First-principles data

HfCo₆Zn₅ (Cmmm), (010) facet, 18.2-Å-thick slab; DFT-r2SCAN (remark: doubtful: it includes the strain energy of another functional's geometry); surface energy σ: 2.04 J/m²
Zr₂GaN (R3m), (112̄0) facet, 6.4-Å-thick slab; r²SCAN+SOC (remark: doubtful: it includes the strain energy of another functional's geometry); surface energy σ: 1.76 J/m²